Simulation summary

Within r²SCAN, a neutral indium vacancy defect in ordered In0.25Al0.75N in Cm (In-rich conditions) is found to have a formation energy of 5.7 eV.

Within r2SCAN+U, a neutral phosphorus vacancy defect in SrCo2(PO4)2 in P-1 (2i site at (0.11, 0.78, 0.69), P-rich conditions) is found to have a formation energy of 12.3 eV.

Within r²SCAN, a neutral O vacancy in KOs2O6 in Fd-3m (O-rich) is found to have a formation energy of 2.7 eV.

A neutral iron vacancy defect in Fe3AlC in R-3m (Fe-rich conditions) was studied in r²SCAN, where its formation energy equals 1.2 eV.

A neutral calcium vacancy defect in CaGe in Cmcm (Ca-rich conditions) was studied in r²SCAN, where its formation energy equals 2.0 eV.

A neutral yttrium vacancy defect in YCo4B in P6/mmm (lattice site 1a (0 0 0), μ_Y at the Y-rich limit) was studied in r²SCAN, where its formation energy equals 3.5 eV.

A neutral Cd vacancy in Ag2CdSiS4 in Pmn21 (Cd-rich) was studied in r²SCAN, where its formation energy equals 2.9 eV.

Within r²SCAN, a neutral titanium vacancy defect in ZrTi2N4 in Cmcm (Ti-rich conditions) is found to have a formation energy of 8.6 eV.